Simulation summary

monoclinic NiSnSi₂O₆ [C2/c, No. 15] was studied in r2SCAN+U, where its E_f equals -2.34 eV/atom.
rhombohedral Lu₈Zr₇N₆ [R-3m, No. 166] was studied in r2SCAN, where its E_f equals -1.14 eV/atom.
Within r2SCAN, orthorhombic Li₄MgPd₄Al [Cmmm, No. 65] is found to have an E_f of -0.56 eV/atom.
Within r2SCAN, La12Pd24Zn8Ga [Pm-3m] is found to have an E_f of -0.79 eV/atom.
orthorhombic Ta₃WSi₂ [Fmm2, No. 42] was studied in r2SCAN, where its E_f equals -0.48 eV/atom.
Na2Li2Ru7Ga2Al6 [P4/nmm] was studied in r2SCAN+rVV10, where its E_f equals -0.50 eV/atom.
Within r2SCAN, orthorhombic NiGe₂ (nickel digermanide) [Cmcm, No. 63] is found to have an E_f of 0.09 eV/atom.
tetragonal TiNbN₂ [P4/mmm, No. 123] was studied in r2SCAN, where its E_f equals -1.52 eV/atom.
Within r2SCAN, monoclinic Pt₂SiP₆ [P2₁/c, No. 14] is found to have an E_f of -0.56 eV/atom.
tetragonal Cu₂BeHfTe₄ [P-42m, No. 111] was studied in HSE06, where its E_f equals -0.54 eV/atom.
rhombohedral NdCuO₃ [R-3c, No. 167] was studied in r2SCAN, where its E_f equals -2.22 eV/atom.
Within r2SCAN, tetragonal SrAu₂Zn₉ [I4₁/amd, No. 141] is found to have an E_f of -0.29 eV/atom.
Within r2SCAN, monoclinic Cu₆GeSi₂S₉ [Cc, No. 9] is found to have an E_f of -0.51 eV/atom.
Within r2SCAN+D4, monoclinic BiSbO₂S [P2₁/m, No. 11] is found to have an E_f of -1.08 eV/atom.
tetragonal ZrSiS (zirconium silicon sulfide) [P4/nmm, No. 129] was studied in PBEsol, where its E_f equals -1.34 eV/atom.
monoclinic CsGaSe₂ [C2/c, No. 15] was studied in r2SCAN, where its E_f equals -1.16 eV/atom.
Within r2SCAN, CsZr18Se4S12 [Cmm2] is found to have an E_f of -1.62 eV/atom.
Within r2SCAN+rVV10, β-Mg3As2 [P-3m1] (no spin) is found to have an E_f of -0.76 eV/atom. As measured, Mg3As2 (phase not stated) has a formation enthalpy of -440 kJ/mol, or -0.91 eV/atom (298 K, Knudsen effusion mass spectrometry).
orthorhombic BaSr₂ONF [Pnma, No. 62] was studied in HSE06, where its E_f equals -2.11 eV/atom.
monoclinic Nb₃GaSi₅ [C2, No. 5] was studied in r2SCAN, where its E_f equals -0.49 eV/atom.
cubic Zn₂Ge₃O₈ [P4₃32, No. 212] was studied in HSE06, where its E_f equals -1.68 eV/atom.
monoclinic AlO(OH) (aluminium oxide hydroxide) [C2/m, No. 12] was studied in PBEsol, where its E_f equals -2.34 eV/atom. As measured, Al2O3(H2O) (boehmite, Cmcm) has a formation enthalpy of -471 kcal/mol (298 K).
Within r2SCAN, orthorhombic CaAgAsO₄ [Cmcm, No. 63] is found to have an E_f of -1.84 eV/atom.
Within HSEsol, trigonal RbK₂TmV₂O₈ [P-3m1, No. 164] is found to have an E_f of -2.73 eV/atom.